TiMo3S2Te6 (P3m1), at 3 GPa; r2SCAN+rVV10; theoretical VBM–CBM gap: 0.00 eV
Ge2 I6 Sr1 (#12), ε_biax = +2% in the (001) plane, all other strains zero; GW (G0W0@r2SCAN); theoretical VBM–CBM gap: 3.38 eV
Ag7 Fe1 (#139); PBEsol+DMFT; theoretical VBM–CBM gap: 0.00 eV
C2 Hf3 Sb1 (#194), -0.75% equibiaxial strain in (0001); BEEF-vdW; theoretical VBM–CBM gap: 0.00 eV
barium orthosilicate (#11), -1.2% equibiaxial strain in (100); r2SCAN50; theoretical VBM–CBM gap: 9.23 eV
Ge3 Nb2 Zr2 (#12); HISS+SOC; theoretical VBM–CBM gap: 0.00 eV
Cd2 Pb3 S6 Sn1 (#156); DFT-HSE06; theoretical VBM–CBM gap: 0.87 eV
SnMn2SeS2 (C2/m), on the lattice of SnPt2SeS2; DFT-PBEsol; theoretical VBM–CBM gap: 0.00 eV
As1 B1 In3 P3 (#38); BEEF-vdW; theoretical VBM–CBM gap: 0.00 eV
C4H12F4O2Se2Sn2 (P-1); HSE06+D3(BJ); theoretical VBM–CBM gap: 4.74 eV
Cs3 P1 S2 Se1 (#9); SCAN; theoretical VBM–CBM gap: 2.59 eV
Ba2 Br1 Ga1 O3 (#129), under an applied pressure of 6 GPa; DFT-HSE06; theoretical VBM–CBM gap: 3.71 eV
C14H8Se2 (#14), under an applied pressure of 6 GPa; evGW@r2SCAN; theoretical VBM–CBM gap: 3.84 eV
ordered In0.75Ga0.25Sb (#121), +2% axial strain along [110] at fixed cross-section; DFT-HSE06; theoretical VBM–CBM gap: 0.16 eV
Ag2 Hg1 S1 Sn1 Te3 (#8), ε_biax = +1.6% in the (010) plane, all other strains zero; DFT-HSE06; theoretical VBM–CBM gap: 0.43 eV
N2 Nb1 Ti1 (#123), +1.6% equibiaxial strain in (001); vdW-DF-cx; theoretical VBM–CBM gap: 0.00 eV